{"formula": "monoclinic hafnia", "sg": "P2₁/c, monoclinic", "case": "Lu-F pair (Lu_Hf–F_O), charge +1, spin 1/2, on the O site with 3 Hf at a mean 2.08 Å, about C1 symmetry, nucleus: O with 3 Hf at 2.06 to 2.17 Å, 2.52 Å from the atom with the most spin", "xc": "PBEsol on HSE06 geometries", "isotropic ¹⁷O HFCC [MHz]": -16.5, "¹⁷O dipolar hyperfine coupling T (A∥ = a_iso + 2T) [MHz]": -27.9, "nuclear quadrupole coupling constant of ¹⁷O [MHz]": -2.70, "net spin within the atom's Voronoi cell [electrons]": 0.182}